Computed values

RPBE on rescaled r2SCAN geometries predicts that Ar bound to a monovacancy in Al in Fm-3m, No. 225 (remark: not checked against measurements; the small cell strains the interstitial, raising its energy) has a log10 of the vacancy concentration per host atom required to trap 50% of the Ar at 100 °C of -40.0, a log10 of the vacancy concentration per host atom required to trap 50% of the Ar at 400 °C of -21.7 and a log10 of the vacancy concentration per host atom required to trap 50% of the Ar at 800 °C of -13.3.